DFT results

HfSi (hafnium silicide) in No. 225 was studied in DFT (r2SCAN), where its DOS at the Fermi level equals 0.239 states/eV per atom.